Calculated properties

We ran DFT-PBEsol on Bi2O6PbTi in R3 and found that its m_e* is 0.92 m_0.
When MnO6Sr2Te in I4/m is calculated with DFT-r2SCAN (remark: not the ground state), the m_e* is 0.55 m_0.